Calculated properties

TM predicts that Nb<sub>10</sub>FeRe [I4/mmm, #139] has a net magnetization of 0.04 μ_B/atom.